First-principles data

* CrPt5 [Amm2, #38], Mo substituting for Cr (Mo_{Cr}), sublattice concentration 1/6: r2SCAN meta-GGA substitution energy -0.39 eV
* TaNbMoRh [F-43m, #216], Ag substituting for Rh (Ag_{Rh}), sublattice concentration 1/8: DFT-LDA (remark: doubtful: it includes the strain energy of another functional's geometry) substitution energy 1.82 eV